First-principles data

When a Mn substitutional on W in tungstic oxide (P21/c, #14) (with the pure elements as reservoirs) is calculated with HSE06 hybrid DFT (remark: a hybrid suits this metal reservoir poorly; not checked against measurements), the formation energy with the Fermi level at midgap is 5.37 eV, the thermodynamically stable charge state at EF = E_VBM + Eg/2 is -2 e, the energy of formation for net charge +1 with the electron chemical potential at the VBM is 3.94 eV, the energy of formation for net charge -2 with the electron chemical potential at the VBM is 8.53 eV and the energy of formation for net charge -4 with the electron chemical potential at the VBM is 13.09 eV.
We ran B3LYP-D4/C-PCM on the second intermediate for Si-N bond breaking in wet etching of silicon nitride by aqueous H2F3⁻ (cluster model Si(NH2)(OH)2-N(SiH3)2) (3 further explicit waters, etchant at 1 mol/L, associative path; at this point: adduct) and found that its r(Si–N_leaving) is 1.836 Å.
We ran r2SCAN meta-GGA on an O atom (bonded to 1 Ga and 2 Zn; 3.72 Å from the defect) at interstitial H (charge +1; as a hydroxyl; nearest metals Ga at 2.4 Å, Ga at 2.5 Å, Zn at 2.8 Å, Zn at 2.8 Å and Ga at 3.0 Å) in amorphous Ga-Zn oxide (Ga:Zn = 1:1) (remark: not checked against measurements; a learned potential made the glass; without the cell's charged background, about 0.2 eV higher per unit of positive charge; with the core hole its sign may differ) and found that its initial-state O 1s core-level shift (CLS) from the mean O binding energy in the defect-free film is -0.35 eV and its initial-state O 1s core-level shift (CLS) from the same atom's binding energy in the pristine structure is 0.12 eV.
When Fe_3 on hydroxylated monoclinic HfO2(-111), terminal OH density 2.3 nm⁻², bridging OH density 2.3 nm⁻² (lowest heaped or upright form) is calculated with r2SCAN+rVV10 (remark: may include a change of the surface itself), the min. d(Fe–Fe), intracluster is 2.22 Å, the shortest adsorbate–O(surface) distance is 2.04 Å, the sum of the Bader charges of the cluster atoms is 0.57 e, the net spin magnetization of the cluster by Hirshfeld partitioning is 8.7 Bohr magnetons and the adhesion energy relative to the free cluster frozen in its supported geometry (positive = bound) is 3.14 eV.
We ran r2SCAN+rVV10//rev-vdW-DF2 on the reaction Rh(Me-amd)(CO)2* → Rh(Me-amd)(CO)* + CO* on Rh(111) precovered with 10.2 H per nm² (1.57 nm² cell, Me-amd: N,N'-dimethylacetamidinate) (remark: the same calculation in rev-vdW-DF2 missed its lab check on clean surfaces' barriers; the slab's lower magnetic state isn't used) and found that its Ea,app (from the gas-phase reactant) is -3.75 eV and its ΔETS relative to the clean surface (gas-phase reference for both) is 0.21 eV.
We ran r2SCAN meta-GGA on a Zn atom (bonded to 5 O; 3.66 Å from the defect) at an O vacancy holding one H (charge +1; as H on metal; the missing O was bonded to 2 In and 2 Zn; nearest metals In at 1.8 Å, In at 2.1 Å, Zn at 2.4 Å, Zn at 2.7 Å and Zn at 2.9 Å) in amorphous 5:1:6 indium-gallium-zinc oxide (remark: not checked against measurements; a learned potential made the glass; includes a lasting rearrangement of the glass; without the cell's charged background, about 0.2 eV higher per unit of positive charge; with the core hole its sign may differ) and found that its initial-state Zn 1s core-level shift (CLS) from the mean Zn binding energy in the defect-free film is -0.66 eV and its initial-state Zn 1s core-level shift (CLS) from the same atom's binding energy in the pristine structure is 0.02 eV.
When interstitial P in VSi2 (P6222) (under 1 bar each of PH3 and H2, if no compound forms) is calculated with RPBE on rescaled r2SCAN geometries (remark: not checked against measurements), the log10 of the phosphorus solubility (atoms per host atom) at 100 °C is -53.7, the log10 of the phosphorus solubility (atoms per host atom) at 400 °C is -29.8 and the log10 of the phosphorus solubility (atoms per host atom) at 800 °C is -18.6.
We ran rev-vdW-DF2 on SiH2I2 adsorbed on the Si-terminated (011) surface of MnP-type RhSi (axes b < a < c) with 8.8 Cl per nm² adsorbed beforehand (1.58 nm² cell) and found that its shortest I–Rh bond length between adsorbate and surface is 2.69 Å, its shortest Si–Rh bond length between adsorbate and surface is 2.32 Å, its shortest H–Rh bond length between adsorbate and surface is 1.68 Å, its d_max(I-Si) within the adsorbate is 2.70 Å and its d_max(Si-H) within the adsorbate is 1.77 Å.
When a single Sb adatom on bare C54-TiSi2(001) (including any reaction with the surface) is calculated with r2SCAN+rVV10 (remark: this method missed its lab check; it reacts with the surface, and a lower structure may well be missing; the thin slab distorts; the surface is metastable, as it has a lower form), the adsorption energy relative to the isolated gas-phase atom (positive = exothermic) is 4.18 eV.
When an adatom of Pt on free-standing monolayer 1T-ZrS2 is calculated with HSE06 hybrid DFT (remark: such values missed their lab check), the acceptor ionization energy (0/−) is 2.12 eV, the charge-state transition level (0/−) under the CBM is -0.07 eV, the ε(0/-1) − E_vac is -4.99 eV, the charge-state transition level (−/2−) referenced to the VBM is 2.51 eV, the charge-state transition level (−/2−) under the CBM is -0.45 eV and the ε(-1/-2) − E_vac is -4.60 eV.
When a Bi substitutional on Al in Al7BN8 (Cm, #8) (an ordered alloy, on the 4b site with 4 N neighbours at a mean 1.88 Å, with the pure elements as reservoirs) is calculated with rev-vdW-DF2 with HSE06 band edges (remark: not checked against measurements), the formation energy with the Fermi level at midgap is 7.01 eV and the thermodynamically stable charge state at EF = E_VBM + Eg/2 is 0.00 e.
When an O atom (bonded to 1 In and 2 Zn; 3.84 Å from the defect) at an O vacancy (charge 0; the missing O was bonded to 1 In and 2 Zn; nearest metals Zn at 1.9 Å, Zn at 2.0 Å, Ga at 2.7 Å, In at 2.7 Å and Zn at 3.5 Å) in amorphous 1:1:2 indium-gallium-zinc oxide is calculated with r2SCAN meta-GGA (remark: such values missed their lab check; a learned potential made the glass), the C_Q (e²qQ/h) of ¹⁷O is 4.69 MHz and the quadrupole asymmetry parameter η is 0.33.
We ran r2SCAN meta-GGA on an O atom (neighbours In at 2.13 Å (which has 6 O), In at 2.19 Å (6 O), In at 2.25 Å (6 O), In at 2.28 Å (6 O)) in amorphous In2O3 (defect-free, quenched sample 7) (remark: not checked against measurements; a learned potential made the glass) and found that its initial-state O 1s core-level shift (CLS) from the mean O binding energy in the defect-free film is -0.27 eV.
We ran r2SCAN+rVV10 on the reaction In(CH3)3(g) → In(CH3)2* + CH3* (dissociative adsorption; In(CH3)2 goes to the P atom and CH3 to the In atom) at two top atoms that face each other across a trough (bare In and bare P) on adsorbate-free InP(110) (1.47 nm² cell) (remark: its k-points omit Γ, so the gap may be too wide) and found that its highest occupied level of the slab relative to the vacuum level before the reaction is -5.62 eV and its E_LUMO of the slab vs. vacuum (before the step) is -3.66 eV.
When CH3CHI on I-precovered Mo(110) (5.3 I/nm²) (1.12 nm² cell) is calculated with rev-vdW-DF2 (remark: the layer rearranges into a higher form than its reference, and a lower one may exist), the shortest C–Mo bond length between adsorbate and surface is 2.23 Å, the shortest I–Mo bond length between adsorbate and surface is 2.77 Å, the C–H bond distance in the adsorbate is 1.10 Å, the carbon–carbon bond length in the adsorbate is 1.51 Å and the C–I bond distance in the adsorbate is 2.28 Å.
We ran optB88-vdW//rev-vdW-DF2 on the splitting of CH3C(CH2)N* into CH3CN* and CH2* on the silicon-terminated (111) face of CoSi2 already carrying 5.4 adsorbed nitrogen atoms per square nanometer (1.12 nm² cell) (remark: the same calculation in rev-vdW-DF2 missed its lab check on clean surfaces' barriers; the surface itself rearranges; the layer has a lower arrangement that the search missed; the barrier may be too high, as the path starts above the reactants' lowest state; may include a further rebuilding of the surface; the layer is metastable) and found that its activation energy (Ea) relative to the adsorbed reactant state is 2.57 eV.
When the gas-phase dissociative ionization e⁻ + GaCl2(SMe) → GaCl2 + SMe⁺ (rearranged) + 2 e⁻ is calculated with B2GP-PLYP-D3(BJ)//ωB97X-D3(BJ) (remark: not checked against measurements), the 0 K thermochemical threshold energy is 11.19 eV.
We ran r2SCAN meta-GGA on an O atom (bonded to 3 In and 1 Ga; 3.00 Å from the defect) at an O vacancy (charge 0; the missing O was bonded to 1 In and 2 Ga; nearest metals Ga at 1.5 Å, In at 2.1 Å, Ga at 2.1 Å, In at 3.0 Å and In at 3.5 Å) in amorphous In-Ga oxide (In:Ga = 2:1) (remark: not checked against measurements; a learned potential made the glass; with the core hole its sign may differ) and found that its initial-state O 1s core-level shift (CLS) from the mean O binding energy in the defect-free film is 0.21 eV and its initial-state O 1s core-level shift (CLS) from the same atom's binding energy in the pristine structure is 0.15 eV.
We ran HSE06 on r2SCAN geometries on an O atom (bonded to 3 Ga; 3.68 Å from the defect) at an O vacancy (charge +2; the missing O was bonded to 3 Ga; nearest metals Ga at 1.9 Å, Ga at 2.2 Å, Ga at 2.6 Å, In at 2.8 Å and Ga at 3.1 Å) in In-Ga-O in the amorphous phase (In:Ga at. ratio 1:2) (remark: such values missed their lab check; a learned potential made the glass; includes a lasting rearrangement of the glass) and found that its C_Q (e²qQ/h) of ¹⁷O is 4.04 MHz.
We ran LAK on r2SCAN geometries on an O atom (bonded to 4 Zn; 3.10 Å from the defect) at interstitial H (charge +1; as a hydroxyl; nearest metals Zn at 2.3 Å, Zn at 2.4 Å, Zn at 2.5 Å, Zn at 2.5 Å and Zn at 2.8 Å) in In-Zn-O in the amorphous phase (In:Zn at. ratio 1:5) (remark: such values missed their lab check; a learned potential made the glass; the sign means little, as η is near 1) and found that its C_Q (e²qQ/h) of ¹⁷O is -1.81 MHz.
When AlH(CH3)2 adsorbed on the CO-precovered Al-terminated RuAl(100) surface (11.2 CO/nm²) (1.07 nm² cell) is calculated with r2SCAN+rVV10//rev-vdW-DF2 (remark: the same calculation in rev-vdW-DF2 missed its lab check on clean surfaces; an adsorbed state may be short-lived), the ΔE_ads (negative for stable adsorption) is -0.33 eV.
We ran r2SCAN ΔSCF on a Sr substitutional on La next to an O vacancy defect in rhombohedral lanthanum aluminum oxide (charge +1, atom: O with 2 Al at 1.86 to 1.95 Å, 3 La at 2.65 to 2.70 Å and 1 Sr at 2.78 Å, 2.6 Å from the defect) (remark: such values missed their lab check) and found that its O 1s core-level shift relative to the perfect crystal is 0.28 eV, its initial-state O 1s binding-energy shift with respect to the pristine crystal is 0.33 eV and its ΔEB(O 1s) due to final-state effects (vs. the pristine host) is -0.05 eV.
We ran r2SCAN+rVV10//rev-vdW-DF2 on the reaction SiH3N(CH3)2* → SiH2N(CH3)2* + H* on Si-terminated tetragonal WSi2(112) precovered with 9.6 CO per nm² (1.24 nm² cell) (remark: the same calculation in rev-vdW-DF2 missed its lab check on clean surfaces' barriers; the surface itself rearranges; the layer rearranges into a lower form than its reference; an adsorbed state may be short-lived; the layer has a lower arrangement that the search missed; the barrier may be far too high, as the path may not begin at the reactant's lowest pose; the saddle has no imaginary mode on a rigid slab; counts from the reactant's rearranged layer; the search may have missed a lower arrangement of the layer; may include a further rebuilding of the surface; the layer is metastable) and found that its activation energy (Ea) relative to the adsorbed reactant state is 0.82 eV.
When the reaction Si(CH3)(N(CH3)2)* → N(CH3)2* + SiCH3* on W(110) is calculated with rev-vdW-DF2, the Si-N bond length in the transition state (breaking bond) is 2.54 Å, the magnitude of the TS imaginary frequency with the slab atoms held fixed is 195 cm-1, the net QTAIM charge on the adsorbate in the transition state is -0.49 e and the ZPE correction to the forward barrier is -0.05 eV.